Calculated properties

## LiSc₂NbO₆ (lithium scandium niobium oxide) in R3, neutral vacant Nb site (VNb), 40-atom cell, from the pure elements
HSE06 results
energy of formation: 17.1 eV

## ordered Zr₀.₅Ti₀.₅Si₂ in P1̄
rev-vdW-DF2 results
density of electronic states g(E) within roughly 0.4 eV on either side of the Fermi level: 0.300 states/eV per atom

## Sc₃GaAlN₅ (scandium gallium aluminum nitride) in Imm2, (010)-oriented surface, 6.6 Å film
vdW-DF-cx results
remark: doubtful: it includes the strain energy of another functional's geometry
surface energy per unit area: 1.5 J/m^2

## Sr₂Pd intermetallic in I4/mcm, (100)-oriented surface, 11.1 Å film
HSE06 results
remark: doubtful: it includes the strain energy of another functional's geometry
surface energy per unit area: 0.3 J/m^2

## α-Zn₃BPO₇, Fe dopant on a Zn site (FeZn) (site 1 of 3), 1 in 12
DD-RSH-CAM results
calculated widest band gap in the vicinity of the Fermi level: 6.006 eV
calculated ε(lowest unoccupied) − ε(highest occupied): 6.006 eV
total spin magnetic moment of the cell: 4 Bohr magnetons
highest spin magnetic moment among all atomic sites: 3.669 Bohr magnetons

## WCo₅Pt₆ intermetallic in Cmmm
r2SCAN results
formation energy from the elements: -0.2 eV atom⁻¹

## RbKNaSb in F-43m
HSE06 results
effective mass of electrons: 0.12 m_e

## In₃AlN₃P in Cm
HLE16 results
calculated Eg^dir: 0.786 eV